Computed values

formula; case; theory; remark; result
low-density amorphous structure of InGaZnO₄ at 5.24 grams per cubic centimetre; "O atom (bonded to 1 Ga and 2 Zn; 3.31 Å from the defect) at an O vacancy (charge +2; the missing O was bonded to 1 In and 2 Zn; nearest metals Zn at 2.2 Å, In at 2.4 Å, Zn at 3.0 Å, Ga at 3.1 Å and Ga at 3.2 Å)"; DFT (r2SCAN); "such values missed their lab check; a learned potential made the glass"; "oxygen-17 quadrupolar coupling C_Q 5.58 MHz; electric field gradient asymmetry parameter 0.10"
amorphous In-Ga-Zn oxide (In:Ga:Zn = 4:2:3); O atom (bonded to 2 In and 1 Ga at 1.87 to 2.07 Å), defect-free, quenched sample 6; DFT (r2SCAN); "such values missed their lab check; a learned potential made the glass"; "oxygen-17 quadrupolar coupling C_Q 5.93 MHz; electric field gradient asymmetry parameter 0.29"
amorphous In-Ga-Zn oxide (In:Ga:Zn = 1:3:2); O atom (bonded to 1 In and 2 Ga at 1.86 to 2.13 Å), defect-free, quenched sample 3; LAK on r²SCAN geometries; "such values missed their lab check; a learned potential made the glass"; oxygen-17 quadrupolar coupling C_Q 3.26 MHz